Na₂PdPtCuAg (P1̄) / DFT-PBEsol / calculated density: 8.28 g/cm³ / energy relative to the most stable decomposition products: 31 meV/atom / DOS at EF: 0.37 per eV per atom
W₃Al(211) surface (Pm3̄n) / DFT-r2SCAN / electron work function: 4.45 eV
ZnBe₈(SeO₅)(SeO₄)₈ (P1) / DFT-HSE06 / theoretical SOC-corrected band gap: 4.73 eV / calculated density: 3.13 g/cm³ / energy relative to the most stable decomposition products: 45 meV/atom
In2Ti4N3 (R-3m), neutral In vacancy, In-rich / DFT (LDA) / formation enthalpy: 1.21 eV